First-principles data

When an isolated sheet of BiTeCl in #186 (1 ML) is calculated with r²SCAN (remark: doubtful), the electron affinity is 3.88 eV.
We ran PBE on Sr2HfRuO6(100) in #87 (film 5.7 angstroms in thickness) and found that its electron affinity is 3.85 eV.